First-principles data

Hg2SnSe4 (I-4, no. 82), neutral missing Se atom (V_{Se}) by r2SCAN+rVV10 => total magnetic moment difference (cell with one vacancy minus perfect cell) 0.00 μ_B
Ag3SbTe3 (R-3, no. 148), neutral missing Te atom (V_{Te}) by r2SCAN+rVV10 => total magnetic moment difference (cell with one vacancy minus perfect cell) 0.00 μ_B
ZrTeS (P3m1, no. 156), neutral missing S atom (V_{S}) by r2SCAN+rVV10 => total magnetic moment difference (cell with one vacancy minus perfect cell) 0.00 μ_B
NaCuSe (P4/nmm), neutral Se vacancy by r2SCAN+rVV10 => total magnetic moment difference (cell with one vacancy minus perfect cell) 0.00 μ_B
CaCdTi2O6 (R3, no. 146), neutral missing O atom (V_{O}) by r2SCAN => total magnetic moment difference (cell with one vacancy minus perfect cell) 0.00 μ_B
ordered Ga0.75Al0.25P (P-43m, no. 215), neutral missing Ga atom (V_{Ga}) by r2SCAN => total magnetic moment difference (cell with one vacancy minus perfect cell) 2.71 μ_B
BaSr3Zr4O12 (Pm, no. 6), neutral missing O atom (V_{O}) by r2SCAN => total magnetic moment difference (cell with one vacancy minus perfect cell) 0.00 μ_B
Bi3TiNbO9 (P21), neutral O vacancy by r2SCAN => total magnetic moment difference (cell with one vacancy minus perfect cell) 0.00 μ_B
Nd6Ge3S14 (P3), neutral S vacancy by r2SCAN+rVV10 (remark: 4f moments left out) => total magnetic moment difference (cell with one vacancy minus perfect cell) 0.00 μ_B
Hf3Zn3N (Fd-3m, no. 227), neutral missing N atom (V_{N}) by r2SCAN => total magnetic moment difference (cell with one vacancy minus perfect cell) 0.00 μ_B
Sr2La2O5 (Cmce, no. 64), neutral missing O atom (V_{O}) by HSE06 => total magnetic moment difference (cell with one vacancy minus perfect cell) 0.00 μ_B
Li4Cu3Mn3Sn2O16 (C2/m, no. 12), neutral missing O atom (V_{O}) by r2SCAN => total magnetic moment difference (cell with one vacancy minus perfect cell) -2 μ_B
La2GaTe (Cmcm, no. 63), neutral missing Te atom (V_{Te}) by r2SCAN+rVV10 => total magnetic moment difference (cell with one vacancy minus perfect cell) 0.75 μ_B
MgZrN2 (I4_1/amd, no. 141), neutral missing Mg atom (V_{Mg}) by r2SCAN => total magnetic moment difference (cell with one vacancy minus perfect cell) 0.70 μ_B
HfTi2N2 (C2/m, no. 12), neutral missing N atom (V_{N}) by r2SCAN => total magnetic moment difference (cell with one vacancy minus perfect cell) 0.00 μ_B
Cu3PSe3S (Cm, no. 8), neutral missing Cu atom (V_{Cu}) by r2SCAN => total magnetic moment difference (cell with one vacancy minus perfect cell) 0.00 μ_B
Ho2Ru3Ga9 (Cmcm), neutral Ga vacancy by r2SCAN (remark: 4f moments left out) => total magnetic moment difference (cell with one vacancy minus perfect cell) 0.00 μ_B
CaRhZn2 (Cmcm), neutral Zn vacancy by r2SCAN => total magnetic moment difference (cell with one vacancy minus perfect cell) 0.00 μ_B
Rb2RuO4 (Pnma), neutral O vacancy by r2SCAN => total magnetic moment difference (cell with one vacancy minus perfect cell) 0.00 μ_B
orthorhombic Y2TiO5, neutral missing O atom (V_{O}) by r2SCAN => total magnetic moment difference (cell with one vacancy minus perfect cell) 0.00 μ_B
Ga2GeS (I-42d, no. 122), neutral missing S atom (V_{S}) by r2SCAN+rVV10 => total magnetic moment difference (cell with one vacancy minus perfect cell) 0.00 μ_B
La4Ti9Si4O30 (C2/m, no. 12), neutral missing O atom (V_{O}) by r2SCAN => total magnetic moment difference (cell with one vacancy minus perfect cell) 0.02 μ_B
C36 MgNi2 (P6_3/mmc, no. 194), neutral missing Ni atom (V_{Ni}) by r2SCAN => total magnetic moment difference (cell with one vacancy minus perfect cell) 0.31 μ_B
MgAl2GeN4 (I-42m, no. 121), neutral missing Al atom (V_{Al}) by r2SCAN => total magnetic moment difference (cell with one vacancy minus perfect cell) 3 μ_B